Computed values

We ran SevenNet-l3i5 (machine-learned potential) on Ge3Si (space group P-4m2) and found that its volume is 22.8 Å³ per atom.

We ran HSE06@PBE on CdCN2 (cadmium cyanamide) (space group R-3m) (at 5 GPa) and found that its computed electronic band gap is 3.55 eV.